Computed values

Within MACE-MPA-0 (machine-learned potential), CdSb2 in I4122 (remark: without LO-TO splitting) is found to have a highest-frequency Γ mode without LO–TO splitting of 152 1/cm. ordered Mg0.25Hg0.75Te in I-42m was studied in DFT-PBEsol (remark: without LO-TO splitting), where its highest-frequency Γ mode without LO–TO splitting equals 243 1/cm. Within DFT-PBEsol, Mg2ScGe in P4/mmm is found to have an orientationally averaged ρλ figure of merit of 14.83 10⁻¹⁶ Ω m², a product of resistivity and electron mean free path in the ab plane of 14.00 10⁻¹⁶ Ω m², an out-of-plane (c-axis) ρλ product of 16.82 10⁻¹⁶ Ω m², a ν (Hill average) of 0.192, a longitudinal sound velocity vl (polycrystalline) of 5.994 km/s and a polycrystalline transverse sound velocity of 3.702 km/s. YTiO in P4/nmm (cell parameters taken from ScTiO) was studied in DFT-r2SCAN, where its DOS within ~0.2 eV of EF equals 0.774 states/eV per atom.